Al3InSe4 in Pm-3m, uniaxially strained by +0.8% along [110] | r2SCAN (remark: without LO-TO splitting) | highest-frequency Γ mode without LO–TO splitting: 182 cm^-1
Al4N3P in Cm | HSE06 | theoretical minimum direct band gap: 1.300 eV
AsF5K2O in I4mm | r2SCAN | highest zone-center phonon frequency of the computed cell: 875.6 cm^-1
SrCa2MgO4 in Cmmm | WC | hole eff. mass (directional harmonic avg.): 0.851 m0
Cs3FH2 in Immm, under biaxial strain of +0.75% in the (001) plane | SevenNet-l3i5 (machine-learned potential) | average volume per atom: 33.6 A^3/atom
Co2P2SSe in P21 | PBEsol+U | electron effective mass m*: 2.55 m0
N3Sc2Zr in Immm | r2SCAN | formation energy: -2.16 eV per atom
Ag2HgGeS2Te2 in Fmm2 | LDA | average volume per atom: 26.0 A^3/atom
PbGe3Si8 in P3m1 | HSE06 | theoretical electronic band gap: 0.00 eV
Hf2NbSn in P4/mmm | rVV10 | formation energy: -0.21 eV per atom
BeCd2Te4Zn in R3m, under biaxial strain of +1% in the (0001) plane | HSE06 | theoretical minimum direct band gap: 1.895 eV | energy relative to the unstrained structure: 1.514 meV/atom | average in-plane stress (tensile positive): 0.789 GPa
CaIr2Zr2 in I4/mmm, (001) in-plane biaxial strain of +3%, no out-of-plane cell relaxation | PBEsol (remark: without LO-TO splitting) | highest-frequency Γ mode without LO–TO splitting: 220 cm^-1
In2S3Sb2Se3 in R3m, under biaxial strain of +1% in the (0001) plane | optB88-vdW | theoretical electronic band gap: 0.84 eV
Cl3W in R-3c | LDA (remark: doubtful: a missing or small moment may come from starting with too little spin, or none) | average volume per atom: 19.6 A^3/atom
Cr2TiW in Fm-3m | PBEsol | c44: 52.78 GPa | Voigt-Reuss-Hill Poisson ratio ν_VRH: 0.363 | polycrystalline P-wave velocity: 5.670 km/s | transverse acoustic velocity vT in polycrystalline form: 2.628 km/s | ΘD (elastic): 372.0 K
AsBe4Na4P3 in I4mm | r²SCAN+D3(BJ)-ATM | hole eff. mass (directional harmonic avg.): 0.366 m0 | highest zone-center phonon frequency of the computed cell: 595.3 cm^-1 | mixing enthalpy with respect to P4/nmm NaBeP and P4/nmm NaBeAs: 1.800 meV/atom
Cu2O3Sr in Cmmm, under 5 GPa | vdW-DF-C09 | average volume per atom: 12.5 A^3/atom
Ag2O4Te in Fddd | MACE-MPA-0 (machine-learned potential) (remark: doubtful: it relaxed to a cell whose proportions differ from the given one's by over 8%) | formation energy: -0.66 eV per atom
MoNb6Pt3W2 in Immm | r2SCAN | average volume per atom: 16.8 A^3/atom
YScTe in P4/nmm | r2SCAN | lattice constant a: 4.245 Å | length of lattice vector c: 8.355 Å | density ρ: 5.769 g/cc | nearest-neighbor distance averaged over all atoms: 3.051 Å
Cu2LaO2Te2Y in P4mm | PBEsol | average volume per atom: 18.8 A^3/atom
BaCu2HfS4 in I222, uniaxial strain ∥ [100]: +2.4%, transverse dimensions constant | r2SCAN | nearest-neighbor distance averaged over all atoms: 2.359 Å | min. Hf–1NN distance: 2.411 Å | first-shell Hf bond distance (max.): 2.411 Å
Pt2Si in I4/mmm, uniaxially strained by +2% along [001] | rMS-RPBEl | theoretical electronic band gap: 0.00 eV
CaFeOS in P21 | HSE06 | lattice constant a: 3.773 Å | b: 5.765 Å | length of lattice vector c: 6.838 Å | density ρ: 3.344 g/cc | nearest-neighbor distance averaged over all atoms: 2.145 Å | lattice parameter β (conventional cell): 106.0 deg